AuAlTi2O6 [Pmm2], at 5 GPa
functional: PBEsol
remark: doubtful
CBM effective mass: 1.40 m0

LiCdF3 [Pm-3m]
functional: BLYP
CBM effective mass: 0.49 m0